Calculations on CeScCdH7 (C2/m) with r2SCAN yield a formation energy of -0.42 eV per atom.